Calculated properties

* gas-phase reaction AsCl2 → AsCl + Cl: a collision-limit estimate on ωB97M-V//PBE0-D3(BJ) (remark: not checked against measurements) upper-limit estimate of log10(k∞ / s⁻¹) at T = 200 °C -18.4, upper-limit estimate of log10(k∞ / s⁻¹) at T = 300 °C -12.4, upper-limit estimate of log10(k∞ / s⁻¹) at T = 400 °C -8.2
* the gas-phase reaction WOCl4(PH3) → WOCl4 + PH3: a collision-limit estimate on PBE0-D3(BJ) (remark: not checked against measurements) upper-limit estimate of log10(k∞ / s⁻¹) at T = 200 °C 12.5
* gas-phase reaction BH2(NEtMe) → BH2 + NEtMe: a collision-limit estimate on CCSD(T)//PBE0-D3(BJ) (remark: not checked against measurements) upper-limit estimate of log10(k∞ / s⁻¹) at T = 200 °C -41.5, upper-limit estimate of log10(k∞ / s⁻¹) at T = 300 °C -30.9, upper-limit estimate of log10(k∞ / s⁻¹) at T = 400 °C -23.4
* gas-phase reaction BCl2(O2CH) → BCl2 + O2CH: a collision-limit estimate on ωB97M-V//PBE0-D3(BJ) (remark: not checked against measurements) upper-limit estimate of log10(k∞ / s⁻¹) at T = 200 °C -42.3, upper-limit estimate of log10(k∞ / s⁻¹) at T = 300 °C -31.6, upper-limit estimate of log10(k∞ / s⁻¹) at T = 400 °C -24.2
* gas-phase reaction WMe6 → WMe5 + Me: a collision-limit estimate on PBE0-D3(BJ) (remark: not checked against measurements) upper-limit estimate of log10(k∞ / s⁻¹) at T = 200 °C 3.7, upper-limit estimate of log10(k∞ / s⁻¹) at T = 300 °C 6.5, upper-limit estimate of log10(k∞ / s⁻¹) at T = 400 °C 8.4
* gas-phase reaction Rh(hfac)(C2H4)2 → Rh(hfac)(C2H4) + C2H4, hfac: hexafluoroacetylacetonato: a collision-limit estimate on r²SCAN-D4//PBE0-D3(BJ) (remark: not checked against measurements) upper-limit estimate of log10(k∞ / s⁻¹) at T = 200 °C -1.9, upper-limit estimate of log10(k∞ / s⁻¹) at T = 300 °C 1.8, upper-limit estimate of log10(k∞ / s⁻¹) at T = 400 °C 4.3
* gas-phase reaction RhCp(chd) → Rh(chd) + Cp, chd: 1,3-cyclohexadiene: a collision-limit estimate on r²SCAN-D4//PBE0-D3(BJ) (remark: not checked against measurements; a structure keeps a stray imaginary mode) upper-limit estimate of log10(k∞ / s⁻¹) at T = 200 °C -27.9, upper-limit estimate of log10(k∞ / s⁻¹) at T = 300 °C -19.4, upper-limit estimate of log10(k∞ / s⁻¹) at T = 400 °C -13.5
* gas-phase reaction ReO3(NEt2) → ReO3 + NEt2: a collision-limit estimate on r²SCAN-D4//PBE0-D3(BJ) (remark: not checked against measurements) upper-limit estimate of log10(k∞ / s⁻¹) at T = 200 °C -19.1, upper-limit estimate of log10(k∞ / s⁻¹) at T = 300 °C -12.4, upper-limit estimate of log10(k∞ / s⁻¹) at T = 400 °C -7.7
* the gas-phase reaction GeH2(NMe3) → GeH2 + NMe3: a collision-limit estimate on CCSD(T)//PBE0-D3(BJ) (remark: not checked against measurements) upper-limit estimate of log10(k∞ / s⁻¹) at T = 200 °C 4.3, upper-limit estimate of log10(k∞ / s⁻¹) at T = 300 °C 6.6, upper-limit estimate of log10(k∞ / s⁻¹) at T = 400 °C 8.1
* the gas-phase reaction Fe(CO)4(PF3) → Fe(CO)3(PF3) + CO: a collision-limit estimate on PBE0-D3(BJ) (remark: not checked against measurements) upper-limit estimate of log10(k∞ / s⁻¹) at T = 200 °C 1.4, upper-limit estimate of log10(k∞ / s⁻¹) at T = 300 °C 4.4, upper-limit estimate of log10(k∞ / s⁻¹) at T = 400 °C 6.6
* the gas-phase reaction GaF2Cl → GaFCl + F: a collision-limit estimate on CCSD(T)//PBE0-D3(BJ) (remark: not checked against measurements) upper-limit estimate of log10(k∞ / s⁻¹) at T = 200 °C -38.7, upper-limit estimate of log10(k∞ / s⁻¹) at T = 300 °C -29.0, upper-limit estimate of log10(k∞ / s⁻¹) at T = 400 °C -22.1
* the gas-phase reaction La(SH)3 → La(SH)2 + SH: a collision-limit estimate on ωB97M-V//PBE0-D3(BJ) (remark: not checked against measurements) upper-limit estimate of log10(k∞ / s⁻¹) at T = 200 °C -26.1, upper-limit estimate of log10(k∞ / s⁻¹) at T = 300 °C -18.3, upper-limit estimate of log10(k∞ / s⁻¹) at T = 400 °C -12.9